Simulation summary

crystal & case & theory & remark & segregation energy from an interstitial site in bulk W (negative if bound) (most stable site) [eV] \\
\hline
B segregated at the Σ9 (221)[1$\bar{1}$0] symmetric tilt grain boundary in bcc W & 1 solute atom per 0.90 nm² & RPBE & the same calculation in r2SCAN missed its lab check & -3.22 \\